Computed values

According to DFT (r2SCAN), Y₆SbP₃S₂ in C2/m has a band center ε_3p − EF of occupied P states of -3.28 eV, a S 3p PDOS per atom integrated over occupied states of 4.8 and a band center ε_3p − EF of occupied S states of -4.89 eV.
According to DFT (r2SCAN), Ag6ZnGa5 in C2/m has a R at λ = 450 nm of 80 %, a R at λ = 550 nm of 81 %, a R at λ = 633 nm of 80 % and a R at λ = 650 nm of 80 %.
At the DFT (r2SCAN) level, Ca₂CuZn₃ in Fmmm shows a bandwidth of hyperbolic dispersion of 0.00 eV and a mean imaginary part of the interband dielectric function from 800 to 2500 nm of 20.
At the r2SCAN+rVV10 level, δ-GaSe shows an electron eff. mass (ab plane) of 0.28 m_e and an electron effective mass me* along the c direction of 0.32 m_e. Measurements on GaSe (phase not stated) find an electron mass of 0.5 m_e (in the basal plane, indirect-gap conduction band minimum) and an electron mass of 0.3 m_e (along c, direct-gap conduction band minimum).
According to DFT (r2SCAN), Y₆Ir₂Sn in Immm has a mean imaginary part of the interband dielectric function from 800 to 2500 nm of 34.
According to r2SCAN shifted to the HSE06 gap, Bi₂(SO₄)₃ in R-3c has an E_onset (direct absorption, α = 1/μm) of 5.41 eV, a theoretical absorption onset energy minus bandgap of 0.03 eV, an E_onset (direct absorption, α = 10/μm) of 5.86 eV, a 589 nm absorption coefficient due to k-conserving transitions of 0.00 per μm and an ideal solar cell efficiency for a 0.5 μm thick absorber with direct absorption only of 0.0 %.
According to r2SCAN+rVV10, NaLi₂PuBi₂ in P-3m1 has a D(EF) of 0.11 per eV per atom.
At the r2SCAN+U level, CaFeGe2O6 in P21/c shows an electron effective mass m* of 0.41 m_e.
According to r2SCAN shifted to the HSE06 gap, NaAg₂F₃ in Pmmn has a theoretical absorption onset energy minus bandgap of 1.27 eV, an E_onset (direct absorption, α = 10/μm) of 4.13 eV, a 589 nm absorption coefficient due to k-conserving transitions of 0.00 per μm and an ideal solar cell efficiency for a 0.5 μm thick absorber with direct absorption only of 1.4 %.
According to DFT (r2SCAN), Ti₂W₂Mn in I4/mmm has a color coordinate L* of 78, an a* value of 0.00, a CIELAB b* (+ yellow, − blue) of 2 and a chroma (C*ab) of 2.
At the DFT (r2SCAN) level, BaYCo₄P₄ in P4/mmm shows a ρλ along the worst axis of 41.1 ×10⁻¹⁶ Ω m² and a transport spin polarisation of 23 %.
According to DFT (r2SCAN), Ba3WO5Br2 in Cmcm has a Vzz(W) of 36.6 ×10²¹ V/m² and an EFG asymmetry parameter η at the W site of 0.04.
At the DFT (r2SCAN) level, Hf2TiNi3PdAs4 in Pm shows a Hf 5d PDOS per atom integrated over occupied states of 3.1, a band center ε_5d − EF of occupied Hf states of -3.28 eV, a Ti 3d PDOS per atom integrated over occupied states of 3.0, a band center ε_3d − EF of occupied Ti states of -2.36 eV, a Ni 3d PDOS per atom integrated over occupied states of 8.9 and a band center ε_3d − EF of occupied Ni states of -2.25 eV.
According to r2SCAN+rVV10, Rb₂NpPuBr₈ in P-1 has an effective mass of holes in a direction inclined at 14° to [011] of 38 m_e.
At the DFT (r2SCAN) level, HfZr₂TaN in P4/mmm shows a N 2p PDOS per atom integrated over occupied states of 4.1 and a band center ε_2p − EF of occupied N states of -4.78 eV.
According to DFT (r2SCAN), YNi₃AuB in P6/mmm has a PDOS(EF) of yttrium 4d orbitals per eV per atom of Y of 0.51, a PDOS(EF) of nickel 3d orbitals per eV per atom of Ni of 0.41, a PDOS(EF) of gold 5d orbitals per eV per atom of Au of 0.084 and a PDOS(EF) of boron 2p orbitals per eV per atom of B of 0.33.
According to DFT (r2SCAN), Sr₂Ni₅Zn₁₂ in R-3m has a free-carrier plasma energy without interband screening of 3.74 eV, a lowest unscreened intraband plasma energy over electric-field directions of 3.08 eV, a lowest volume plasmon energy Ep of 12.28 eV, a negative of the ratio of the real to the imaginary part of the permittivity at 633 nm of 0.41, a solar absorptivity of the opaque material of 35 % and a luminous transmittance T_lum for a 10 nm thin film of 29 %.
According to r2SCAN + SOC, Rb₃Ga₂F₉ in P6₃/mmc has a SOC-induced valence-band spin splitting of 0.00 meV, a valence-band spin-splitting strength αv of 0.00 eV Å, a conduction-electron spin splitting of 0.00 meV and a spin-splitting coefficient α for conduction electrons of 0.00 eV Å.
According to DFT (r2SCAN), Y₄NS₃ in I4/mmm has a PDOS(EF) of yttrium 4d orbitals per eV per atom of Y of 0.58, a PDOS(EF) of nitrogen 2p orbitals per eV per atom of N of 0.071 and a PDOS(EF) of sulfur 3p orbitals per eV per atom of S of 0.054.
At the DFT (r2SCAN) level, Mn2InC in P63/mmc shows a formation energy per atom of -0.06 eV/atom.
At the DFT (r2SCAN) level, K₃Cu₈Te₂S₄ in C2/m shows an electronic density of states N(EF) with SO coupling of 0.27 per eV per atom.
According to r2SCAN shifted to the HSE06 gap, chalcopyrite CuBSe₂ in I-42d has a n⊥c (λ = 589 nm) of 3.08 and a refractive index along the c axis at 589 nm of 3.06.
At the DFT (r2SCAN) level, Pd₈Pt₂Al in C2/m shows a mean imaginary part of the interband dielectric function from 800 to 2500 nm of 65.
According to r2SCAN shifted to the HSE06 gap, Na₂MgP₂O₇ in R32 has a refractive index in the long-wavelength limit of 1.50, a high-frequency dielectric constant of 2.24, an index of refraction at 589 nm of 1.51, a long-wavelength birefringence of 0.007, a Δn(589 nm) of 0.008 and a V-number of 78.